DFT results

According to r²SCAN, Fe1 Sn1 Ti1 (Pnma, No. 62) has an electrons per atom (filled shells, Sn 5p) of 3.3 and a band centre from the Fermi level (filled shells, Sn 5p) of -3.64 eV.